Calculations on a B_i center in tetragonal AlTiN2 (space group I41/amd) (B at the most stable site, with 3 N and 1 Al neighbors, relative to α-rhombohedral boron) with PBEsol on rescaled r2SCAN geometries (remark: not checked against measurements) yield a solution energy without ZPE correction of 5.16 eV.
With HSE06 on r2SCAN geometries, we obtain for an O atom (bonded to 3 Ga at 1.85 to 2.02 Å) in gallium zinc oxide (amorphous, 5 Ga per 1 Zn) (quenched sample no. 8, free of defects) (remark: such values missed their lab check; a learned potential made the glass) a C_Q (e²qQ/h) of ¹⁷O of 4.80 MHz.
Calculations on a Ga atom (bonded to 4 O; 3.99 Å from the defect) at an O vacancy holding two H (charge 0; as two H on metals; the missing O was bonded to 2 Ga and 1 Zn; nearest metals Ga at 1.8 Å, Ga at 2.1 Å, Zn at 2.1 Å, Ga at 3.5 Å and Zn at 3.7 Å) in gallium zinc oxide (amorphous, 1 Ga per 1 Zn) with HSE06 on r2SCAN geometries (remark: such values missed their lab check; a learned potential made the glass) yield a quadrupole interaction constant C_Q of the ⁷¹Ga nucleus of 13.8 MHz.
Calculations on an Al atom (in AlCl2; bonded to 2 Cl, and to 2 Al of the surface) of the adsorbed product of the step AlCl3 → AlCl2* + Cl* on bare (111)-oriented aluminum surface (surface concentration Γ = 0.91 nm⁻²) with RPBE ΔSCF on r2SCAN+rVV10 geometries (remark: not checked against measurements; the product may have lower forms) yield a work-function-corrected Al 2p3/2 binding energy shift vs. Al with 3 bonded Cl neighbours in AlCl3 vapour (Φ of the adsorbate-free surface added) of -5.02 eV.
Calculations on the gas-phase activation of CH3OH by Rh(Me-amd)(CO)2 to give the oxidative addition product RhH(Me-amd)(CH3O)(CO)2 (Me-amd: N,N'-dimethylacetamidinate) with PBE0-D3(BJ)//ωB97X-D3(BJ) (remark: the same calculation in ωB97M-V missed its lab check on transition metals' reaction enthalpies; a species has a lower, rearranged form) yield a 298 K reaction enthalpy of 89.9 kJ mol⁻¹.
Calculations on the reaction Co(iPr-dad)2* → Co(CH3CH(CH3)NCHCNCH(CH3)CH3)(iPr-dad)* + H* on Co/Si-terminated CoSi(100) precovered with 5.1 Cl per nm² (1.56 nm² cell, iPr-dad: 1,4-diisopropyl-1,4-diazabutadiene) with rev-vdW-DF2 (remark: this method missed its lab check on clean surfaces' barriers; the barrier may be far too high, as the path may not begin at the reactant's lowest pose; any barrier to entering the layer is left out) yield a transition-state energy relative to the gas-phase reactant of -1.15 eV.
With G0W0@ωB97X-D3(BJ)//ωB97X-D3(BJ), we obtain for gaseous SiF3 (name: silicon trifluoride) (remark: not checked against measurements) an EB of occupied level 1 (numbered from the HOMO, degenerate levels grouped) of 10.9 eV, an EB of occupied level 2 (numbered from the HOMO, degenerate levels grouped) of 16.0 eV, an EB of occupied level 3 (numbered from the HOMO, degenerate levels grouped) of 16.4 eV, an EB of occupied level 4 (numbered from the HOMO, degenerate levels grouped) of 17.1 eV, an EB of occupied level 5 (numbered from the HOMO, degenerate levels grouped) of 17.5 eV and an EB of occupied level 6 (numbered from the HOMO, degenerate levels grouped) of 17.9 eV.
Calculations on a C atom (bonded to O and Ru, and to 2 Co of the surface) of intact adsorbed tricarbonyl(1,3-cyclohexadiene)ruthenium on bare (0001)-oriented cobalt surface (surface concentration Γ = 1.19 nm⁻²) with RPBE ΔSCF on r2SCAN+rVV10 geometries (remark: not checked against measurements) yield a core-level C 1s binding-energy shift (relative to C bonded to O and Ru in gaseous Ru(chd)(CO)3, after adding the adsorbate-free surface's work function) of -2.55 eV.
Calculations on a Si dangling bond (backed by two Si and one O) with added O near the interface of HfO2 on Si(001) (0.6 Å into the silicon from its lower (001) interface with HfO2 (interface 2)) with HSE06 (remark: one site in one model; shallow levels aren't counted; a lower structure may be missing; the passivant also bonds to other atoms) yield a stable charge q for EV ≤ EF ≤ EC of Si of -1 e.
With r2SCAN on r2SCAN+rVV10 geometries, we obtain for an Al atom (bonded to 3 Cl, and to O of the surface) of intact adsorbed AlCl3 on bare, unpassivated (-111) surface of the monoclinic polymorph of ZrO2 (surface concentration Γ = 0.75 nm⁻²) (remark: at best metastable, as a reacted form is lower) an Al Bader charge (ground state) of 2.41 e, an atoms-in-molecules (AIM) charge on Al with the core vacancy present and its charge counted of 2.65 e and an extra electrons in the adsorbate's Bader volumes with the core hole relative to the ground state (overestimate of charge transfer) of 0.23.
Calculations on a C_i center in cubic Al8SbAs7 (space group F-43m) (ordered alloy) with r2SCAN with HSE06 band edges (remark: a lower state may be missing; such peaks were too low in GaN) yield an emission peak energy for radiative electron capture in charge state +1 of 0.92 eV.
Calculations on a Ga atom (bonded to 4 O; 3.31 Å from the defect) at interstitial H (charge -1; as H on metal; nearest metals In at 1.8 Å, Zn at 2.4 Å, Zn at 2.5 Å, In at 2.8 Å and Zn at 3.0 Å) in amorphous 2:1:3 indium-gallium-zinc oxide with r2SCAN (remark: not checked against measurements; a learned potential made the glass; usually not the lowest form at this charge; without the cell's charged background, about 0.2 eV higher per unit of positive charge; with the core hole its sign may differ) yield an initial-state ΔBE(Ga 1s) vs. the Ga mean in the defect-free film of 0.33 eV and an initial-state contribution to the Ga 1s binding energy shift, referenced to the same atom with no defect present of 0.21 eV.
Calculations on an O atom (bonded to 3 Ga at 1.78 to 1.96 Å) in gallium zinc oxide (amorphous, 2 Ga per 1 Zn) (quenched sample no. 8, free of defects) with HSE06 on r2SCAN geometries (remark: such values missed their lab check; a learned potential made the glass) yield a C_Q (e²qQ/h) of ¹⁷O of 5.11 MHz.
Calculations on a •N≡Ga3 dangling bond with an added H, near the interface of Si3N4 on GaN(1-100) (z = 0.8 Å into GaN, with z = 0 at interface 1) with HISS (remark: one site in one model; shallow levels aren't counted; a lower structure may be missing) yield a q (E_VBM ≤ EF ≤ E_CBM, GaN) of 0.00 e.
Calculations on Ge–O bond cleavage in Ge(OH)F2-OSiH3 (a cluster model of SiGe oxide) by aqueous HF2⁻ (3 additional explicit waters, etchant concentration 1 mol/L, associative mechanism, alternative to the lowest-energy path located) with LC-ωPBE-D3(BJ)/SMD//B3LYP-D4 (remark: this method missed its lab check; rough, as a constrained structure stands in for a saddle) yield an activation free energy at 25 °C (largest rise from the reactants or any earlier minimum) of 40.8 kJ mol⁻¹.
Calculations on the reaction AlCpI2* → AlCpI* + I* on Al/Co-terminated CoAl(110) with harmonic transition-state theory on r2SCAN+rVV10//rev-vdW-DF2 (remark: the same calculation in rev-vdW-DF2 missed its lab check on barriers; an adsorbate's ring lies on the surface, and has nearly left its metal; close to its periodic image, so may depend on the cell's size; the slab's lower magnetic state isn't used) yield a log10 of the reverse rate coefficient in s⁻¹ per surface site at 300 °C, for unit coverages of the reacting species of 7.4.